[optB88-vdW] selenium disulfide (C2): ΔH_mix from the P3121 end members Se and S = 22.11 meV atom⁻¹
[LDA] Se5S4 (P1) (remark: doubtful: it includes the strain energy of another functional's geometry): ΔH_mix from the P3121 end members Se and S = 35.63 meV atom⁻¹
[PET-OMat-S (machine-learned potential)] SeS11 (C2) (remark: doubtful: it includes the strain energy of another functional's geometry): ΔH_mix from the P3121 end members Se and S = 9.957 meV atom⁻¹
[B3LYP] Se2S (C2) (remark: doubtful: it includes the strain energy of another functional's geometry): ΔH_mix from the P3121 end members Se and S = 29.67 meV atom⁻¹